Calculated properties

With r2SCAN with half a core hole, we obtain for an O atom (neighbours Zn at 1.98 Å (which has 4 O), Zn at 2.00 Å (5 O), Zn at 2.08 Å (4 O), In at 2.18 Å (5 O); 2.71 Å from the defect) at an O vacancy (charge +2; the missing O was bonded to 2 In and 1 Zn; nearest metals Zn at 2.3 Å, In at 2.3 Å, In at 2.8 Å, In at 3.1 Å and In at 3.2 Å) in amorphous indium gallium zinc oxide with an atomic ratio of In:Ga:Zn = 2:1:3 (broadening width 1 eV, energies corrected to reproduce the experimental peak in ZnO) (remark: such values missed their lab check; a learned potential made the glass) an O K-edge absorption onset at a cross section of 0.25 Mb of 531.31 eV, an absorption-weighted mean photon energy ⟨E⟩ at the O K edge from 528 to 548 eV of 538.60 eV, an oxygen K-edge absorption peak energy (1st of 4 peaks) of 534.1 eV, an O K-edge XAS peak position (peak 2 of 4) of 536.0 eV, an E_peak (O K-edge absorption, peak 3 of 4) of 540.9 eV and a location of the 4th of 4 maxima in the O K-edge absorption cross-section of 544.3 eV. With r2SCAN with a full core hole, we obtain for an O atom (neighbours Ga at 1.91 Å (which has 5 O), Ga at 1.97 Å (6 O), Ga at 2.02 Å (5 O), Zn at 2.17 Å (5 O)) in amorphous indium gallium zinc oxide with an atomic ratio of In:Ga:Zn = 1:4:1 (undefected host, quenched structure no. 7, broadening width 1 eV, energies corrected to reproduce the experimental peak in ZnO) (remark: such values missed their lab check; a learned potential made the glass) an O K-edge absorption onset at a cross section of 0.25 Mb of 532.49 eV, an absorption-weighted mean photon energy ⟨E⟩ at the O K edge from 528 to 548 eV of 538.99 eV, an oxygen K-edge absorption peak energy (1st of 2 peaks) of 535.3 eV and an O K-edge XAS peak position (peak 2 of 2) of 540.3 eV. Calculations on an O atom (neighbours Ga at 1.79 Å (which has 4 O), Ga at 1.88 Å (5 O), Ga at 1.92 Å (6 O)) in amorphous Ga2O3 (defect-free, quenched sample 5, 1 eV broadening, energy scale calibrated to ZnO's measured peak) with r2SCAN with half a core hole (remark: such values missed their lab check; a learned potential made the glass) yield an O K-edge absorption onset at a cross section of 0.25 Mb of 533.29 eV, an absorption-weighted mean photon energy ⟨E⟩ at the O K edge from 528 to 548 eV of 539.74 eV, an oxygen K-edge absorption peak energy (1st of 3 peaks) of 536.0 eV, an O K-edge XAS peak position (peak 2 of 3) of 539.5 eV and an E_peak (O K-edge absorption, peak 3 of 3) of 542.2 eV. Calculations on an O atom (neighbours In at 2.02 Å (which has 4 O), In at 2.10 Å (5 O), In at 2.12 Å (6 O); 3.16 Å from the defect) at an O vacancy (charge +2; the missing O was bonded to 2 In and 1 Ga; nearest metals Ga at 2.1 Å, In at 2.5 Å, In at 2.7 Å, In at 3.1 Å and In at 3.2 Å) in amorphous In-Ga oxide (In:Ga = 3:1) (1 eV broadening, energy scale calibrated to ZnO's measured peak) with LAK with a full core hole on r2SCAN geometries (remark: such values missed their lab check; a learned potential made the glass) yield an O K-edge absorption onset at a cross section of 0.25 Mb of 531.08 eV, an absorption-weighted mean photon energy ⟨E⟩ at the O K edge from 528 to 548 eV of 538.42 eV, an oxygen K-edge absorption peak energy (1st of 4 peaks) of 533.0 eV, an O K-edge XAS peak position (peak 2 of 4) of 536.2 eV, an E_peak (O K-edge absorption, peak 3 of 4) of 538.3 eV and a location of the 4th of 4 maxima in the O K-edge absorption cross-section of 544.1 eV. With r2SCAN with half a core hole, we obtain for an O atom (neighbours Zn at 2.03 Å (which has 4 O), In at 2.14 Å (5 O), In at 2.25 Å (6 O), In at 2.29 Å (6 O); 2.67 Å from the defect) at an O vacancy (charge 0; the missing O was bonded to 3 In and 1 Zn; nearest metals In at 1.7 Å, In at 2.2 Å, Zn at 2.3 Å, In at 2.7 Å and Zn at 3.4 Å) in amorphous indium zinc oxide with an atomic In:Zn ratio of 2:1 (broadening width 1 eV, energies corrected to reproduce the experimental peak in ZnO) (remark: such values missed their lab check; a learned potential made the glass; it may ionize in a larger cell) an O K-edge absorption onset at a cross section of 0.25 Mb of 531.45 eV, an absorption-weighted mean photon energy ⟨E⟩ at the O K edge from 528 to 548 eV of 538.10 eV, an oxygen K-edge absorption peak energy (1st of 3 peaks) of 533.2 eV, an O K-edge XAS peak position (peak 2 of 3) of 535.2 eV and an E_peak (O K-edge absorption, peak 3 of 3) of 537.4 eV. With r2SCAN with half a core hole, we obtain for an O atom (of a hydroxyl; neighbours In at 2.15 Å (which has 5 O), In at 2.23 Å (5 O), In at 2.44 Å (6 O); H at 0.983 Å; 0.98 Å from the defect) at interstitial H (charge +1; as a hydroxyl; nearest metals In at 2.6 Å, In at 2.8 Å, In at 2.9 Å, In at 2.9 Å and In at 3.1 Å) in amorphous indium zinc oxide with an atomic In:Zn ratio of 5:1 (broadening width 1 eV, energies corrected to reproduce the experimental peak in ZnO) (remark: such values missed their lab check; a learned potential made the glass) an O K-edge absorption onset at a cross section of 0.25 Mb of 533.15 eV, an absorption-weighted mean photon energy ⟨E⟩ at the O K edge from 528 to 548 eV of 539.88 eV, an oxygen K-edge absorption peak energy (1st of 3 peaks) of 535.3 eV, an O K-edge XAS peak position (peak 2 of 3) of 539.9 eV and an E_peak (O K-edge absorption, peak 3 of 3) of 545.7 eV. With r2SCAN with half a core hole, we obtain for an O atom (neighbours In at 2.10 Å (which has 5 O), In at 2.12 Å (5 O), In at 2.16 Å (6 O)) in amorphous indium gallium zinc oxide with an atomic ratio of In:Ga:Zn = 3:1:1 (undefected host, quenched structure no. 8, broadening width 1 eV, energies corrected to reproduce the experimental peak in ZnO) (remark: such values missed their lab check; a learned potential made the glass) an O K-edge absorption onset at a cross section of 0.25 Mb of 530.50 eV, an absorption-weighted mean photon energy ⟨E⟩ at the O K edge from 528 to 548 eV of 538.43 eV, an oxygen K-edge absorption peak energy (1st of 3 peaks) of 532.8 eV, an O K-edge XAS peak position (peak 2 of 3) of 536.3 eV and an E_peak (O K-edge absorption, peak 3 of 3) of 539.8 eV. With r2SCAN with half a core hole, we obtain for an O atom (neighbours Ga at 1.93 Å (which has 5 O), Zn at 2.03 Å (5 O), In at 2.12 Å (6 O), In at 2.28 Å (6 O)) in amorphous InGaZnO4 (cooled at 270 K/ps) (defect-free, quenched sample 5, rearranged to a lower form, 1 eV broadening, energy scale calibrated to ZnO's measured peak) (remark: such values missed their lab check; a learned potential made the glass) an O K-edge absorption onset at a cross section of 0.25 Mb of 532.17 eV, an absorption-weighted mean photon energy ⟨E⟩ at the O K edge from 528 to 548 eV of 538.83 eV, an oxygen K-edge absorption peak energy (1st of 2 peaks) of 534.5 eV and an O K-edge XAS peak position (peak 2 of 2) of 539.8 eV. With r2SCAN with half a core hole, we obtain for an O atom (neighbours Ga at 1.85 Å (which has 4 O), Zn at 2.07 Å (5 O), In at 2.09 Å (5 O); 2.43 Å from the defect) at an O vacancy (charge +2; the missing O was bonded to 1 In and 2 Ga; nearest metals Ga at 2.4 Å, In at 2.5 Å, Ga at 2.5 Å, Zn at 2.9 Å and Zn at 3.3 Å) in amorphous indium gallium zinc oxide with an atomic ratio of In:Ga:Zn = 1:3:2 (broadening width 1 eV, energies corrected to reproduce the experimental peak in ZnO) (remark: such values missed their lab check; a learned potential made the glass) an O K-edge absorption onset at a cross section of 0.25 Mb of 531.40 eV, an absorption-weighted mean photon energy ⟨E⟩ at the O K edge from 528 to 548 eV of 538.54 eV, an oxygen K-edge absorption peak energy (1st of 2 peaks) of 535.8 eV and an O K-edge XAS peak position (peak 2 of 2) of 539.2 eV. Calculations on an O atom (neighbours Ga at 1.85 Å (which has 4 O), Zn at 1.95 Å (4 O), Zn at 1.98 Å (4 O)) in amorphous gallium zinc oxide with an atomic Ga:Zn ratio of 1:1 (1 eV broadening applied, energies calibrated with the experimental ZnO peak, for defect-free quenched realization 2 after reorganising to a lower-energy structure) with r2SCAN with a full core hole (remark: such values missed their lab check; a learned potential made the glass) yield an O K-edge absorption onset at a cross section of 0.25 Mb of 531.99 eV, an absorption-weighted mean photon energy ⟨E⟩ at the O K edge from 528 to 548 eV of 538.55 eV, an oxygen K-edge absorption peak energy (1st of 3 peaks) of 535.1 eV, an O K-edge XAS peak position (peak 2 of 3) of 537.8 eV and an E_peak (O K-edge absorption, peak 3 of 3) of 543.7 eV. Calculations on an O atom (neighbours Zn at 1.90 Å (which has 4 O), Zn at 2.01 Å (4 O), Zn at 2.02 Å (4 O), In at 2.08 Å (5 O); 2.39 Å from the defect) at an O vacancy (charge +2; the missing O was bonded to 2 In and 2 Zn; nearest metals Zn at 2.1 Å, Zn at 2.5 Å, In at 2.5 Å, Zn at 2.9 Å and In at 2.9 Å) in amorphous indium zinc oxide with an atomic In:Zn ratio of 1:3 (broadening width 1 eV, energies corrected to reproduce the experimental peak in ZnO) with r2SCAN with a full core hole (remark: such values missed their lab check; a learned potential made the glass; includes a lasting rearrangement of the glass) yield an O K-edge absorption onset at a cross section of 0.25 Mb of 531.88 eV, an absorption-weighted mean photon energy ⟨E⟩ at the O K edge from 528 to 548 eV of 538.77 eV, an oxygen K-edge absorption peak energy (1st of 4 peaks) of 533.2 eV, an O K-edge XAS peak position (peak 2 of 4) of 534.7 eV, an E_peak (O K-edge absorption, peak 3 of 4) of 538.0 eV and a location of the 4th of 4 maxima in the O K-edge absorption cross-section of 543.3 eV. With LAK with a full core hole on r2SCAN geometries, we obtain for an O atom (neighbours Ga at 2.04 Å (which has 5 O), In at 2.13 Å (5 O), Ga at 2.17 Å (5 O), In at 2.18 Å (5 O)) in amorphous indium gallium zinc oxide with an atomic ratio of In:Ga:Zn = 2:3:1 (1 eV broadening applied, energies calibrated with the experimental ZnO peak, for defect-free quenched realization 6 after reorganising to a lower-energy structure) (remark: such values missed their lab check; a learned potential made the glass) an O K-edge absorption onset at a cross section of 0.25 Mb of 531.88 eV, an absorption-weighted mean photon energy ⟨E⟩ at the O K edge from 528 to 548 eV of 538.63 eV, an oxygen K-edge absorption peak energy (1st of 2 peaks) of 533.3 eV and an O K-edge XAS peak position (peak 2 of 2) of 538.7 eV.